First-principles data

| Formula | Case | Method | Remark | Result |
|---|---|---|---|---|
| a-In-Ga-O (cation ratio In:Ga = 1:2) | O atom (bonded to 2 In and 1 Ga; 3.79 Å from the defect) at an O vacancy (charge +2; the missing O was bonded to 3 Ga; nearest metals Ga at 1.8 Å, Ga at 2.1 Å, Ga at 2.8 Å, In at 3.1 Å and Ga at 3.5 Å) | LAK on r2SCAN geometries | such values missed their lab check; a learned potential made the glass | quadrupole coupling C_Q of ¹⁷O 4.22 MHz |
| a-Ga-Zn-O (cation ratio Ga:Zn = 1:1) | O atom (bonded to 1 Ga and 3 Zn; to 1 Ga and 2 Zn without the defect; 2.52 Å from the defect) at interstitial H (charge -1; as H on metal; nearest metals Zn at 1.7 Å, Zn at 1.7 Å, Ga at 2.6 Å, Ga at 3.0 Å and Zn at 3.4 Å) | LAK on r2SCAN geometries | such values missed their lab check; a learned potential made the glass; the structure isn't a minimum in HSE06; usually not the lowest form at this charge | quadrupole coupling C_Q of ¹⁷O 2.34 MHz |
| a-In–Ga–Zn–O with cation ratio In:Ga:Zn = 2:3:1 | O atom (bonded to 1 In and 2 Ga; to 1 In, 2 Ga and 1 Zn without the defect; 3.04 Å from the defect) at interstitial H (charge -1; as a hydroxyl; nearest metals Zn at 2.3 Å, Zn at 2.4 Å, In at 2.6 Å, Ga at 2.6 Å and Ga at 2.7 Å) | HSE06 on r2SCAN geometries | such values missed their lab check; a learned potential made the glass; metals trap two of the electrons, and in HSE06 such forms are almost never as stable as charge +1; includes a lasting rearrangement of the glass | quadrupole coupling C_Q of ¹⁷O 3.65 MHz |
| amorphous In-Ga oxide (In:Ga = 1:5) | O atom (bonded to 3 Ga at 1.87 to 2.00 Å), defect-free, quenched sample 7 | r2SCAN | such values missed their lab check; a learned potential made the glass | quadrupole coupling C_Q of ¹⁷O 3.34 MHz; field-gradient asymmetry η 0.62 |